Formula, Case, Functional, Remark, log10[uptake rate on Mo(110) / uptake rate on Si₃N₄] at 150 °C, log10[uptake rate on Mo(110) / uptake rate on Si₃N₄] at 250 °C, log10[uptake rate on Mo(110) / uptake rate on Si₃N₄] at 350 °C
bare Mo(110) versus amorphous Si₃N₄ with surface densities of 4.3 nm⁻² NH₂ and 4.3 nm⁻² NH, "initial uptake of bis(ethylbenzene)molybdenum after the inhibitor 3-hexyne (100 Pa; a layer with a one-molecule gap in each cell wherever it stays), under 10 Pa of precursor", transition-state theory on r2SCAN+rVV10 (no better than guessing on published processes), "this method missed its lab check on sticking probabilities; first steps on ideal surfaces, not a film's selectivity; one patch of a glass that a learned potential made; the slab has a lower form; this approach missed its lab check on selectivity; uptake on Mo(110) is rough; uptake on Si3N4 is rough", 15.6, 12.8, 10.9